Calculated properties

Task: estimate the HSE06 on r2SCAN geometries result for a Zn atom (bonded to 4 O at 1.88 to 2.36 Å) in amorphous InGaZnO4 of low density (5.24 g/cm³) (defect-free, quenched sample 3) (remark: such values missed their lab check; a learned potential made the glass).
Answer: ⁶⁷Zn quadrupole coupling C_Q (eQV_zz/h) 33.7 MHz